Simulation summary

| Crystal | Symmetry | Theory | Spectral reflectance R(λ) at 450 nm [%] | Spectral reflectance R(λ) at 550 nm [%] | Spectral reflectance R(λ) at 633 nm [%] | Spectral reflectance R(λ) at 650 nm [%] |
|---|---|---|---|---|---|---|
| Sc2AuAl3 | Pmm2 | r²SCAN | 47 | 50 | 53 | 54 |
| W2Al | No. 164 | r²SCAN | 50 | 49 | 45 | 44 |
| ordered Ta0.5Nb2.5Pt | No. 115 | r²SCAN | 68 | 65 | 65 | 65 |
| ZrTi2ZnN | No. 123 | r²SCAN | 55 | 53 | 52 | 52 |
| Ba2Pd5Cu5 | No. 47 | r²SCAN | 49 | 51 | 51 | 52 |
| La3Pt8In | No. 160 | r²SCAN | 55 | 55 | 52 | 52 |
| Mg3RhAu2In3 | No. 189 | r²SCAN | 56 | 54 | 70 | 71 |
| Ca2Ni3Cu | No. 166 | r²SCAN | 50 | 56 | 63 | 63 |
| Y4SnCBi | No. 63 | r²SCAN | 39 | 41 | 39 | 39 |
| TiV4Ru5 | No. 123 | r²SCAN | 64 | 58 | 59 | 58 |
| GdPdPtIn | No. 186 | r²SCAN | 40 | 41 | 53 | 55 |
| Sc4SnC2S | P-6m2 | r²SCAN | 38 | 46 | 47 | 46 |